Computed values

Within r2SCAN, Ba5Ag2In (No. 140) is found to have a plasma frequency of 1.53 eV, a Fermi-surface rms average of vF of 2.13 ×10⁵ m/s, a bulk resistivity × electron mean free path of 49.6 ×10⁻¹⁶ Ω m², a minimum plasma frequency of 1.24 eV, a maximum plasma frequency of 1.65 eV and a ρ × λ (best axis) of 44.2 ×10⁻¹⁶ Ω m². NiPt2Sn4 (No. 166) was studied in r2SCAN, where its plasma frequency equals 6.07 eV, its Fermi-surface rms average of vF equals 9.36 ×10⁵ m/s, its bulk resistivity × electron mean free path equals 12.7 ×10⁻¹⁶ Ω m², its minimum plasma frequency equals 4.36 eV, its maximum plasma frequency equals 6.76 eV and its ρ × λ (best axis) equals 10.3 ×10⁻¹⁶ Ω m².